Calculated properties

compound & case & theory & remark & shortest bond length Si-Co [Å] & longest bond length Si-Co [Å] & shortest bond length Si-Si [Å] & longest bond length Si-Si [Å] & bond length Si-Al (to the adsorbate) [Å] \\
\hline
uncovered (111) face of CoSi2 with a terminal silicon–cobalt–silicon trilayer & surface Si atom (bonded to 3 Co and 2 Si, and to Al of the adsorbate; level with the adsorbate-free surface's top heavy atom; one of 3 alike) beside reacted AlMe3 (split into CH3Al (on Co and Si) and 2 × CH3 (on Si)), at a coverage of 0.91/nm² & r2SCAN+rVV10 & other products may be lower & 2.19 & 2.27 & 2.53 & 2.55 & 2.55 \\